Calculated properties

When O12Si3Ti2Zr [P1, #1] is calculated with DFT-PBEsol, the calculated band gap is 4.17 eV.

When a (110) slab of CsCl-type RuSi [Pm-3m, #221] (film thickness 16.5 Å) is calculated with DFT-PBEsol, the surface energy is 1.87 J/m2.